pristine (110) facet of rutile-type SnO₂, surface Sn atom (bonded to 5 O, and to Cl of the adsorbate; 1.3 Å below the adsorbate-free surface's top heavy atom) beside reacted SiMe3Cl (split into C3H9Si (on O) and Cl (on Sn)), at a coverage of 0.78/nm² | PBEsol ΔSCF on r²SCAN+rVV10 geometries (remark: its lab check passed, but had no case like this; its calibration, in a metal, may not carry over; other products may be lower; less sure, as electrons probably drifted into a level that the hole pulls down) | core-level Sn 3d5/2 binding energy (from the vacuum level of the adsorbate-free surface, calibrated to one measured line): 492.82 eV